crystal & space group & theory & result \\
\hline
VSbO$_5$ & Pnma & r2SCAN+U & calculated density 4.30 g/cm3; ΔE vs. competing phases -33 meV per atom \\
Zr$_2$Co$_2$In & P4/mbm & r2SCAN & calculated density 7.91 g/cm3; ΔE vs. competing phases 1 meV per atom; cohesive energy per atom 4.99 eV/atom; DOS at E$_F$ 0.74 per eV per atom \\
Li$_2$CdSe$_2$ & P4$_2$/nmc & r2SCAN+rVV10 & calculated density 4.27 g/cm3; ΔE vs. competing phases 55 meV per atom; cohesive energy per atom 3.08 eV/atom \\
Hf$_9$PdZn$_3$Pb & P4mm & r2SCAN+rVV10 & calculated density 12.67 g/cm3; ΔE vs. competing phases 30 meV per atom; cohesive energy per atom 5.45 eV/atom; DOS at E$_F$ 0.59 per eV per atom \\